compound, symmetry, theory, remark, E_f [eV per atom]
K2CaH4, "I4/mmm, #139", PBEsol, -, -0.35
Ni2PdAgIn2, "Amm2, #38", r2SCAN, -, -0.07
FeCoPtPd, "Pmmm, #47", PBEsol, -, -0.09
SrIrPdO6, "P312, #149", N12, -, -1.04
CSi5, "R32, #155", N12, -, 0.23
MgAu2In, "Fm-3m, #225", PBEsol, -, -0.42
CdWN2, "P6_3/mmc, #194", PBEsol, -, -0.18
ZrMoS2Te2, "P-6m2, #187", SCAN, doubtful: it includes the strain energy of another functional's geometry, -0.73
V6O, P-31m, PBEsol, -, -0.47
Ca2AuGe2, "C2/m, #12", r2SCAN, -, -0.77
Al6GaP4As3, "R3m, #160", r2SCAN, -, -0.66
Ni2AgCu3Al2, "R3m, #160", SevenNet-l3i5 (machine-learned potential), -, -0.22
CdHgZn3Se5, "R3m, #160", LDA, -, -0.47
Ba3SiO5, I4/mcm, MACE-MPA-0 (machine-learned potential), -, -3.00
Ti4AlC2Se, "P-6m2, #187", PBEsol, -, -0.95
NaLiZrF6, P312, r2SCAN, -, -3.68